Relaxed structures from a DFT study of these cases:
- a Ga vacancy with added 3 H near the interface of SiO2 on the polar faces of GaN
- a Ga vacancy near the interface of SiO2 on the polar faces of GaN

They can include metastable forms and reference structures, such as a clean host or a free molecule. Learned potentials proposed many of the starting structures, and made any amorphous part.

A periodic cell (Ga78H9N75O73Si33, charge +2), relaxed in r2SCAN:
268
Lattice="11.4786 0 0 -0.4415 11.4701 0 0.483 -0.349 25.1699" pbc="T T T"
N 2.3 8.849 0.42
N 8.456 7.206 0.503
N 4.594 11.114 0.593
N 9.377 4.186 0.691
N 6.246 4.887 0.733
N 3.221 5.735 0.703
N 0.113 6.482 0.697
N 5.408 8.013 0.67
N 1.885 0.46 0.839
N 1.005 3.471 0.838
N 10.706 9.563 0.816
N 7.721 10.357 0.837
N 10.313 1.191 0.895
N 7.195 1.931 0.883
N 4.104 2.724 0.947
Ga 1.873 7.064 1.239
Ga 10.249 7.736 1.234
Ga 4.068 9.347 1.194
Ga 3.715 0.882 1.328
Ga 11.118 4.743 1.343
Ga 8.014 5.437 1.251
Ga 7.195 8.552 1.306
Ga 1.026 10.088 1.3
Ga 6.758 0.117 1.365
Ga 8.976 2.435 1.419
Ga 2.757 3.998 1.417
Ga 4.993 6.209 1.354
Ga 0.562 1.706 1.484
Ga 5.875 3.189 1.502
Ga 9.455 10.892 1.476
N 8.053 5.499 3.246
N 1.889 7.049 3.231
N 10.245 7.779 3.233
N 4.084 9.321 3.203
N 6.746 0.128 3.329
N 3.672 0.894 3.318
N 11.14 4.727 3.31
N 4.978 6.259 3.301
N 7.184 8.541 3.268
N 1.016 10.072 3.271
N 0.579 1.68 3.411
N 8.946 2.442 3.379
N 5.861 3.194 3.421
N 2.759 3.977 3.355
N 9.417 10.85 3.406
Ga 3.204 5.77 3.923
Ga 0.113 6.525 3.889
Ga 8.503 7.263 3.918
Ga 5.406 8.056 3.9
Ga 2.345 8.814 3.913
Ga 10.739 9.54 3.933
Ga 7.633 10.324 3.947
Ga 4.541 11.081 3.941
Ga 1.909 0.377 3.951
Ga 10.284 1.174 4.012
Ga 7.185 1.904 3.994
Ga 4.079 2.68 3.987
Ga 0.994 3.476 3.983
Ga 9.37 4.243 3.951
Ga 6.312 4.997 3.959
N 1.886 0.383 5.91
N 7.163 1.926 5.935
N 4.067 2.699 5.943
N 0.984 3.466 5.921
N 9.357 4.254 5.909
N 6.293 5.007 5.911
N 3.207 5.762 5.873
N 0.11 6.526 5.87
N 8.493 7.282 5.888
N 5.413 8.055 5.881
N 2.337 8.828 5.878
N 10.737 9.56 5.893
N 7.629 10.337 5.905
N 4.539 11.099 5.904
N 10.276 1.171 5.962
Ga 3.643 0.895 6.549
Ga 8.927 2.46 6.532
Ga 5.846 3.224 6.549
Ga 2.736 3.995 6.546
Ga 11.134 4.737 6.523
Ga 4.963 6.274 6.518
Ga 1.89 7.041 6.49
Ga 10.256 7.797 6.531
Ga 7.176 8.563 6.52
Ga 9.406 10.829 6.536
Ga 6.745 0.139 6.556
Ga 0.584 1.675 6.559
Ga 8.036 5.519 6.584
Ga 4.1 9.319 6.587
Ga 1.007 10.083 6.569
N 1.906 7.045 8.425
N 6.759 0.155 8.514
N 3.63 0.92 8.499
N 0.598 1.671 8.516
N 8.909 2.463 8.461
N 5.83 3.247 8.502
N 2.694 4.007 8.496
N 11.126 4.72 8.471
N 4.929 6.194 8.486
N 10.234 7.804 8.493
N 7.257 8.609 8.489
N 4.052 9.385 8.5
N 0.99 10.098 8.547
N 9.433 10.823 8.487
N 8.01 5.522 8.556
H 5.05 7.154 8.809
H 6.298 8.457 8.805
Ga 10.264 1.182 9.017
Ga 0.138 6.526 8.997
Ga 7.152 1.958 9.133
Ga 4.042 2.73 9.068
Ga 9.358 4.226 9.13
Ga 2.35 8.801 9.116
Ga 4.54 11.12 9.112
Ga 1.903 0.397 9.229
Ga 0.956 3.454 9.191
Ga 3.162 5.756 9.184
Ga 8.494 7.282 9.217
Ga 10.734 9.546 9.219
Ga 7.681 10.391 9.175
Ga 6.259 4.988 9.26
N 10.221 1.192 10.891
N 0.211 6.528 10.864
N 3.971 2.771 10.952
N 7.116 1.961 11.081
N 9.34 4.221 11.066
N 3.216 5.777 11.115
N 2.366 8.8 11.062
N 7.734 10.371 11.115
N 4.535 11.161 11.091
N 0.881 3.434 11.217
N 8.488 7.283 11.184
N 1.921 0.412 11.283
N 6.198 4.966 11.266
N 10.78 9.492 11.257
Ga 4.104 9.365 11.467
Ga 11.086 4.852 11.618
Ga 6.788 0.165 11.715
Ga 3.741 1.05 11.746
Ga 0.417 1.57 11.729
Ga 8.912 2.428 11.67
Ga 5.71 3.114 11.745
Ga 10.342 7.602 11.696
Ga 9.534 10.924 11.698
Ga 2.694 3.993 11.797
Ga 8.004 5.459 11.789
Ga 1.881 7.02 11.765
Ga 1.091 10.039 11.917
N 5.429 8.117 11.993
Ga 7.35 8.658 11.978
Ga 4.877 6.183 12.075
H 5.365 8.204 13.021
O 10.62 6.069 13.057
O 10.961 0.359 13.19
O 4.885 2.041 13.203
H 2.716 3.981 13.327
H 1.657 6.977 13.284
O 8.948 2.03 13.432
O 6.226 11.27 13.444
O 8.184 5.321 13.57
O 1.498 9.75 13.646
O 7.572 8.988 13.756
O 4.777 6.172 13.9
Si 9.833 0.979 14.274
Si 9.604 5.597 14.265
Si 7.124 10.391 14.454
Si 4.965 2.434 14.817
O 3.22 8.058 14.833
O 8.509 11.198 14.801
O 6.089 3.619 14.87
Si 2.411 9.468 14.935
O 10.162 4.268 14.963
O 3.564 10.62 14.956
Si 3.9 6.625 15.186
O 3.516 2.958 15.302
O 9.626 6.843 15.289
O 2.722 5.512 15.396
O 10.596 1.712 15.482
O 5.413 1.197 15.738
O 0.984 3.494 15.725
O 6.117 10.25 15.727
Si 10.893 3.231 15.967
Si 2.485 4.016 15.975
O 7.367 5.85 16.029
Si 4.739 11.076 15.987
Si 6.785 4.317 16.169
O 1.552 9.495 16.287
Si 8.518 6.948 16.456
O 4.748 6.784 16.589
O 7.913 3.305 16.715
O 8.183 8.524 16.671
O 10.514 9.846 16.849
O 5.619 4.443 17.293
O 10.348 3.377 17.497
Si 0.507 9.557 17.498
Si 9.036 9.643 17.497
O 4.223 10.799 17.49
O 2.674 4.062 17.553
O 8.137 10.975 17.686
Si 5.27 5.92 17.89
O 9.117 6.459 17.875
Si 8.817 3.207 18.07
O 0.529 8.138 18.298
O 0.934 10.761 18.515
O 6.606 6.426 18.7
O 8.579 1.817 18.837
Si 2.756 4.846 18.949
Si 4.884 -0.18 19.02
Si 8.021 0.311 18.995
O 4.077 5.791 18.963
O 9.385 9.177 19.016
O 6.428 0.265 19.131
O 8.347 4.359 19.117
Si 8.139 5.968 19.078
O 1.464 5.784 19.198
O 4.002 1.159 19.282
Si 1 7.282 19.592
Si 1.196 -0.159 20.038
O 2.891 3.649 20.003
O 4.037 10.049 20.011
O 2.278 8.033 20.242
O 1.633 1.385 20.251
Si 3.108 2.082 20.279
O 8.15 11.066 20.343
Si 9.435 10.092 20.36
O 8.606 6.622 20.471
O 10.7 11.089 20.467
O 11.247 7.123 20.656
Si 2.873 9.371 20.927
O 1.685 10.461 21.05
Si 9.787 7.362 21.296
O 9.493 8.947 21.487
O 3.917 2.155 21.679
O 5.42 0.054 22.307
O 3.253 8.95 22.466
Si 4.822 1.463 22.787
O 9.687 6.751 22.829
O 5.73 8.949 23.387
O 4.926 4.455 23.489
O 11.077 4.558 23.529
O 1.132 7.628 23.485
O 9.762 2.208 23.622
O 6.024 2.251 23.559
O 8.377 4.414 23.616
O 2.327 5.018 23.553
O 6.981 6.544 23.644
O 1.132 1.194 23.727
O 7.791 -0.249 23.805
O 4.287 6.889 23.775
O 8.307 8.626 23.828
Si 2.282 8.696 23.756
O 9.921 10.64 23.823
Ga 5.609 10.683 23.772
O 3.725 0.957 23.937
Ga 6.622 4.032 23.945
Ga 0.759 5.884 23.892
Si 8.538 7.042 23.925
O 1.605 10.18 23.872
Si 9.798 3.752 24.03
Ga 10.864 0.884 24.077
Si 3.774 5.369 24.073
Si 5.742 7.546 24.064
Si 2.306 0.256 24.243
Si 8.451 10.162 24.23
H 7.663 1.547 25.027
H 1.495 3.068 24.983
H 11.138 9.336 24.969
H 4.669 2.402 25.102

A periodic cell (Ga78H9N75O73Si33, charge +1, net moment 1 μB), relaxed in r2SCAN:
268
Lattice="11.4786 0 0 -0.4415 11.4701 0 0.483 -0.349 25.1699" pbc="T T T"
N 2.286 8.865 0.432
N 8.443 7.22 0.511
N 4.579 11.13 0.603
N 9.365 4.2 0.7
N 6.234 4.9 0.745
N 3.207 5.75 0.716
N 0.1 6.497 0.711
N 5.394 8.027 0.686
N 1.871 0.478 0.842
N 0.992 3.486 0.848
N 10.692 9.578 0.823
N 7.707 10.37 0.843
N 10.299 1.205 0.904
N 7.182 1.944 0.894
N 4.092 2.741 0.957
Ga 10.237 7.751 1.249
Ga 4.055 9.363 1.212
Ga 3.7 0.901 1.339
Ga 8 5.45 1.266
Ga 1.861 7.078 1.255
Ga 7.183 8.565 1.322
Ga 1.01 10.107 1.309
Ga 6.746 0.131 1.378
Ga 8.962 2.449 1.434
Ga 2.744 4.013 1.433
Ga 11.105 4.757 1.359
Ga 4.981 6.22 1.371
Ga 0.548 1.721 1.496
Ga 5.863 3.203 1.519
Ga 9.44 10.906 1.49
N 1.877 7.06 3.243
N 10.233 7.791 3.244
N 4.072 9.335 3.22
N 6.737 0.139 3.338
N 3.657 0.912 3.322
N 11.128 4.739 3.322
N 8.042 5.51 3.258
N 4.968 6.271 3.317
N 7.172 8.552 3.281
N 1 10.089 3.274
N 0.565 1.695 3.419
N 8.935 2.454 3.389
N 5.85 3.206 3.435
N 2.747 3.993 3.369
N 9.4 10.862 3.416
Ga 3.193 5.786 3.939
Ga 0.1 6.538 3.9
Ga 8.491 7.275 3.932
Ga 5.395 8.066 3.911
Ga 2.321 8.831 3.912
Ga 10.722 9.556 3.941
Ga 4.527 11.106 3.939
Ga 1.894 0.394 3.958
Ga 10.271 1.186 4.021
Ga 7.175 1.917 4.006
Ga 4.066 2.697 3.997
Ga 0.981 3.49 3.994
Ga 9.358 4.255 3.963
Ga 6.3 5.009 3.976
Ga 7.619 10.334 3.963
N 1.878 0.394 5.917
N 7.159 1.927 5.946
N 0.98 3.474 5.933
N 9.354 4.257 5.921
N 6.289 5.013 5.929
N 3.207 5.774 5.895
N 0.11 6.533 5.882
N 8.488 7.287 5.902
N 5.403 8.064 5.906
N 2.317 8.838 5.878
N 10.726 9.568 5.9
N 7.617 10.336 5.922
N 4.529 11.118 5.904
N 10.27 1.176 5.971
N 4.062 2.71 5.953
Ga 8.924 2.462 6.541
Ga 11.131 4.742 6.53
Ga 4.965 6.279 6.541
Ga 1.888 7.051 6.498
Ga 10.254 7.803 6.535
Ga 7.172 8.56 6.543
Ga 4.077 9.343 6.501
Ga 9.397 10.834 6.544
Ga 6.739 0.14 6.565
Ga 3.633 0.911 6.551
Ga 0.577 1.682 6.566
Ga 5.845 3.224 6.558
Ga 2.733 4.003 6.554
Ga 8.037 5.52 6.597
Ga 0.99 10.097 6.568
N 1.921 7.052 8.443
N 6.753 0.137 8.526
N 3.623 0.921 8.506
N 0.593 1.675 8.525
N 8.91 2.458 8.471
N 5.835 3.22 8.509
N 2.695 4.007 8.507
N 11.13 4.722 8.485
N 4.942 6.154 8.514
N 10.26 7.804 8.497
N 7.297 8.595 8.51
N 4.003 9.432 8.465
N 9.428 10.826 8.495
N 8.019 5.514 8.567
N 0.989 10.108 8.552
H 4.688 8.775 8.824
Ga 10.261 1.181 9.027
Ga 0.143 6.525 8.997
H 5.158 7.04 8.963
H 6.423 8.35 8.969
Ga 7.158 1.946 9.143
Ga 4.039 2.735 9.073
Ga 9.362 4.22 9.14
Ga 2.279 8.811 9.149
Ga 1.893 0.409 9.237
Ga 0.956 3.454 9.197
Ga 3.16 5.75 9.196
Ga 8.533 7.266 9.233
Ga 10.727 9.557 9.217
Ga 7.685 10.386 9.198
Ga 4.534 11.189 9.15
Ga 6.279 4.948 9.277
N 10.227 1.182 10.904
N 0.226 6.528 10.875
N 3.985 2.757 10.959
N 7.122 1.949 11.092
N 9.358 4.208 11.076
N 3.23 5.759 11.138
N 2.388 8.811 11.086
N 7.739 10.362 11.132
N 4.532 11.142 11.109
N 0.896 3.429 11.225
N 8.516 7.269 11.195
N 1.925 0.412 11.294
N 6.218 4.945 11.271
N 10.792 9.492 11.257
N 5.494 8.042 11.437
Ga 4.18 9.304 11.507
Ga 11.102 4.841 11.622
Ga 6.794 0.149 11.72
Ga 0.421 1.566 11.732
Ga 8.917 2.415 11.68
Ga 5.721 3.112 11.75
Ga 1.904 7.024 11.723
Ga 10.344 7.609 11.694
Ga 9.529 10.906 11.706
Ga 3.752 1.038 11.756
Ga 2.716 3.982 11.803
Ga 8.017 5.451 11.785
Ga 7.252 8.61 11.937
Ga 1.099 10.044 11.922
Ga 4.946 6.289 12.01
O 10.668 6.052 13.075
O 10.959 0.34 13.202
O 4.882 2.03 13.211
H 2.717 3.925 13.333
H 1.695 6.955 13.27
O 8.946 2.011 13.445
O 6.656 -0.187 13.457
O 8.213 5.301 13.568
O 7.521 8.961 13.716
O 1.455 9.744 13.663
O 4.801 6.235 13.84
Si 9.824 0.949 14.277
Si 9.628 5.582 14.262
Si 7.103 10.358 14.431
Si 4.97 2.411 14.82
O 3.153 8.029 14.824
O 8.501 11.156 14.789
O 6.081 3.611 14.873
Si 2.389 9.46 14.935
O 10.171 4.256 14.977
O 3.557 10.597 14.958
Si 3.919 6.628 15.129
O 3.521 2.917 15.328
O 2.762 5.476 15.319
O 9.637 6.833 15.285
O 10.582 1.686 15.493
O 5.422 1.174 15.741
O 0.99 3.467 15.715
O 6.112 10.222 15.723
Si 2.492 4.004 15.947
Si 10.897 3.206 15.966
O 7.366 5.851 16.019
Si 4.741 11.052 15.982
Si 6.784 4.318 16.16
O 1.55 9.5 16.301
Si 8.52 6.948 16.44
O 4.742 6.781 16.553
O 7.915 3.309 16.71
O 8.189 8.525 16.656
O 10.512 9.858 16.853
O 5.619 4.448 17.287
O 10.352 3.361 17.498
O 2.655 4.114 17.525
Si 0.502 9.565 17.507
Si 9.03 9.648 17.488
O 4.225 10.782 17.489
O 8.127 10.978 17.68
Si 5.265 5.932 17.863
O 9.114 6.463 17.865
Si 8.817 3.209 18.064
O 0.518 8.147 18.311
O 0.933 10.771 18.52
O 6.601 6.436 18.679
O 8.566 1.821 18.833
Si 2.755 4.864 18.935
O 4.073 5.813 18.941
Si 4.877 -0.188 19.016
Si 8.013 0.313 18.99
O 9.373 9.184 19.009
O 6.421 0.262 19.131
O 8.346 4.366 19.107
Si 8.133 5.975 19.064
O 1.461 5.793 19.211
O 3.993 1.152 19.271
Si 0.99 7.289 19.605
Si 1.195 -0.148 20.043
O 2.904 3.65 19.968
O 4.029 10.046 20.013
O 1.635 1.396 20.253
Si 3.115 2.087 20.272
O 2.265 8.042 20.253
O 8.146 11.074 20.338
Si 9.43 10.098 20.355
O 8.594 6.631 20.459
O 10.695 11.095 20.461
O 11.233 7.123 20.661
Si 2.866 9.378 20.94
O 1.681 10.472 21.055
Si 9.769 7.366 21.299
O 9.486 8.953 21.481
O 3.932 2.172 21.664
O 5.384 0.053 22.322
O 3.242 8.953 22.475
Si 4.817 1.476 22.794
O 9.659 6.757 22.827
O 5.72 8.963 23.404
O 4.908 4.467 23.505
O 11.057 4.584 23.537
O 1.117 7.646 23.497
O 9.757 2.229 23.623
O 6.023 2.255 23.563
O 8.358 4.424 23.627
O 2.315 5.039 23.563
O 1.113 1.203 23.726
O 6.965 6.563 23.656
O 7.778 -0.238 23.807
O 4.271 6.907 23.792
O 8.305 8.642 23.828
Si 2.274 8.71 23.772
Ga 5.594 10.699 23.786
O 9.905 10.658 23.824
O 3.701 1 23.938
Ga 0.748 5.901 23.914
Si 8.521 7.056 23.937
O 1.606 10.2 23.874
Si 9.782 3.771 24.043
Ga 6.601 4.032 23.961
Ga 10.847 0.9 24.094
Si 3.763 5.384 24.088
Si 5.726 7.562 24.083
Si 2.294 0.278 24.25
Si 8.437 10.176 24.239
H 7.645 1.564 25.037
H 1.484 3.086 24.994
H 11.118 9.351 24.976
H 4.655 2.422 25.112

A periodic cell (Ga78H9N75O73Si33, charge +1, net moment 1 μB), relaxed in r2SCAN:
268
Lattice="11.4786 0 0 -0.4415 11.4701 0 0.483 -0.349 25.1699" pbc="T T T"
N 2.288 8.858 0.434
N 8.446 7.21 0.511
N 4.581 11.122 0.598
N 9.369 4.19 0.699
N 6.236 4.89 0.745
N 3.209 5.743 0.714
N 0.102 6.488 0.71
N 5.398 8.02 0.684
N 1.871 0.47 0.846
N 0.994 3.478 0.846
N 10.694 9.57 0.823
N 7.71 10.362 0.844
N 10.301 1.197 0.904
N 7.185 1.937 0.893
N 4.095 2.734 0.961
Ga 10.24 7.743 1.245
Ga 4.058 9.357 1.203
Ga 3.702 0.894 1.331
Ga 8.002 5.439 1.257
Ga 1.864 7.071 1.25
Ga 7.186 8.557 1.314
Ga 1.012 10.1 1.307
Ga 6.746 0.124 1.367
Ga 8.964 2.44 1.431
Ga 2.747 4.005 1.426
Ga 11.108 4.749 1.355
Ga 4.984 6.211 1.362
Ga 0.549 1.713 1.495
Ga 5.866 3.193 1.516
Ga 9.443 10.899 1.486
N 1.878 7.053 3.241
N 10.237 7.784 3.243
N 4.074 9.328 3.217
N 6.739 0.132 3.334
N 3.659 0.903 3.322
N 11.132 4.731 3.32
N 8.047 5.5 3.252
N 4.971 6.262 3.313
N 7.175 8.544 3.277
N 1.001 10.081 3.276
N 0.567 1.686 3.421
N 8.938 2.445 3.39
N 5.853 3.195 3.434
N 2.749 3.984 3.364
N 9.404 10.854 3.416
Ga 3.193 5.776 3.927
Ga 0.103 6.53 3.896
Ga 8.494 7.264 3.919
Ga 5.397 8.058 3.895
Ga 2.323 8.823 3.907
Ga 10.725 9.548 3.94
Ga 7.621 10.329 3.949
Ga 4.529 11.099 3.932
Ga 1.896 0.385 3.955
Ga 10.273 1.178 4.019
Ga 7.177 1.908 4.002
Ga 4.066 2.689 3.991
Ga 0.984 3.482 3.991
Ga 9.361 4.246 3.958
Ga 6.306 4.998 3.961
N 1.88 0.385 5.919
N 7.162 1.918 5.947
N 0.983 3.466 5.93
N 9.357 4.249 5.919
N 6.297 4.998 5.916
N 3.204 5.765 5.882
N 0.112 6.527 5.881
N 8.491 7.274 5.893
N 5.401 8.055 5.899
N 2.321 8.832 5.877
N 10.728 9.56 5.904
N 7.619 10.333 5.914
N 4.533 11.113 5.904
N 10.271 1.165 5.974
N 4.063 2.703 5.952
Ga 3.634 0.906 6.546
Ga 8.927 2.455 6.536
Ga 5.846 3.215 6.55
Ga 11.134 4.734 6.527
Ga 4.965 6.256 6.506
Ga 1.891 7.043 6.495
Ga 10.254 7.793 6.532
Ga 7.171 8.551 6.514
Ga 4.078 9.339 6.492
Ga 9.397 10.823 6.541
Ga 6.742 0.133 6.56
Ga 0.58 1.676 6.561
Ga 2.733 3.998 6.552
Ga 8.04 5.51 6.588
Ga 0.994 10.087 6.567
N 1.926 7.049 8.434
N 6.755 0.138 8.532
N 3.624 0.917 8.508
N 0.598 1.668 8.525
N 8.913 2.453 8.471
N 5.836 3.217 8.508
N 2.707 4.017 8.503
N 11.133 4.715 8.478
N 4.965 6.163 8.481
N 10.249 7.796 8.499
N 7.371 8.611 8.464
N 4.041 9.42 8.473
N 9.425 10.811 8.504
N 8.02 5.503 8.567
N 1.004 10.092 8.558
H 4.799 8.8 8.746
H 5.251 7.091 8.779
Ga 10.264 1.181 9.023
Ga 0.152 6.513 9.006
Ga 7.161 1.947 9.14
Ga 4.036 2.736 9.072
Ga 9.371 4.214 9.136
Ga 4.536 11.192 9.143
Ga 1.895 0.401 9.234
Ga 0.966 3.457 9.19
Ga 3.181 5.765 9.2
Ga 8.515 7.25 9.238
Ga 2.302 8.79 9.156
Ga 10.735 9.543 9.218
Ga 7.668 10.379 9.21
Ga 6.279 4.944 9.263
H 5.626 7.931 10.501
N 10.233 1.184 10.901
N 0.232 6.52 10.871
N 3.985 2.76 10.959
N 7.125 1.948 11.093
N 9.355 4.207 11.076
N 3.239 5.771 11.121
N 2.387 8.796 11.096
N 4.538 11.154 11.12
N 0.899 3.431 11.22
N 8.507 7.269 11.204
N 7.743 10.361 11.152
N 1.927 0.407 11.295
N 6.214 4.95 11.274
N 10.792 9.483 11.263
N 5.503 8.05 11.51
Ga 4.11 9.37 11.542
Ga 11.104 4.843 11.618
Ga 6.804 0.161 11.74
Ga 0.431 1.575 11.722
Ga 8.923 2.417 11.677
Ga 5.719 3.105 11.748
Ga 10.362 7.588 11.697
Ga 9.548 10.915 11.704
Ga 3.741 1.054 11.766
Ga 2.712 3.994 11.809
Ga 8.019 5.441 11.795
Ga 1.896 6.998 11.804
Ga 1.094 10.038 11.929
Ga 7.347 8.632 12.004
Ga 4.901 6.198 12.067
O 10.626 6.056 13.062
O 10.954 0.335 13.202
O 4.888 2.035 13.219
H 2.743 3.962 13.333
H 1.681 6.94 13.311
O 8.928 1.994 13.438
O 6.183 11.231 13.459
O 8.184 5.313 13.579
O 1.503 9.769 13.66
O 7.491 8.936 13.78
O 4.811 6.303 13.871
Si 9.822 0.949 14.276
Si 9.607 5.589 14.265
Si 7.088 10.358 14.467
Si 4.966 2.433 14.829
O 8.49 11.16 14.787
O 6.073 3.637 14.875
O 3.194 8.082 14.892
O 10.153 4.256 14.964
Si 2.404 9.496 14.959
O 3.559 10.648 14.973
Si 3.926 6.666 15.179
O 3.516 2.934 15.332
O 9.63 6.838 15.29
O 2.791 5.503 15.375
O 10.591 1.698 15.477
O 0.987 3.507 15.705
O 5.439 1.205 15.753
O 6.105 10.247 15.76
Si 10.899 3.22 15.956
Si 2.495 4.024 15.967
O 7.371 5.854 16.036
Si 4.737 11.089 16.007
Si 6.782 4.325 16.171
O 1.54 9.553 16.306
Si 8.522 6.953 16.455
O 4.775 6.805 16.585
O 7.909 3.307 16.713
O 8.19 8.53 16.671
O 10.506 9.873 16.862
O 5.618 4.452 17.298
O 10.351 3.366 17.487
O 2.645 4.084 17.549
Si 0.499 9.589 17.519
Si 9.03 9.654 17.506
O 4.211 10.821 17.507
O 8.121 10.979 17.692
Si 5.272 5.933 17.887
O 9.12 6.47 17.877
Si 8.82 3.209 18.063
O 0.525 8.164 18.307
O 0.918 10.793 18.538
O 6.608 6.429 18.704
O 8.576 1.822 18.835
Si 2.748 4.86 18.948
Si 4.875 -0.169 19.041
Si 8.013 0.319 19.003
O 4.069 5.806 18.95
O 9.382 9.194 19.024
O 6.421 0.276 19.144
O 8.357 4.365 19.109
Si 8.143 5.974 19.078
O 1.458 5.802 19.201
O 3.993 1.169 19.304
Si 0.995 7.3 19.6
O 2.889 3.663 20
O 4.031 10.05 20.016
Si 1.194 -0.139 20.068
O 2.274 8.046 20.246
O 1.637 1.402 20.291
Si 3.115 2.102 20.31
O 8.147 11.078 20.349
Si 9.433 10.105 20.373
O 8.606 6.629 20.47
O 10.695 11.104 20.49
O 11.24 7.137 20.66
Si 2.872 9.378 20.945
O 1.682 10.467 21.064
Si 9.78 7.369 21.307
O 9.485 8.954 21.493
O 3.941 2.194 21.694
O 5.352 0.042 22.32
O 3.244 8.939 22.474
Si 4.829 1.472 22.81
O 9.671 6.753 22.832
O 5.731 8.956 23.398
O 4.913 4.467 23.504
O 11.06 4.576 23.538
O 1.115 7.644 23.502
O 6.041 2.233 23.585
O 9.759 2.222 23.62
O 8.358 4.419 23.634
O 2.317 5.039 23.559
O 1.114 1.195 23.727
O 6.969 6.558 23.651
O 7.782 -0.247 23.806
O 4.269 6.909 23.797
O 8.312 8.632 23.834
Si 2.278 8.702 23.772
O 9.909 10.649 23.827
Ga 5.596 10.695 23.763
Ga 0.75 5.896 23.912
Si 8.524 7.045 23.936
O 1.617 10.196 23.876
O 3.701 1.01 23.957
Si 9.784 3.763 24.041
Ga 6.598 4.004 23.957
Ga 10.849 0.893 24.093
Si 3.768 5.381 24.082
Si 5.73 7.555 24.077
Si 8.44 10.167 24.239
Si 2.3 0.275 24.252
H 7.641 1.56 25.035
H 1.484 3.074 24.992
H 11.121 9.343 24.976
H 4.664 2.415 25.116
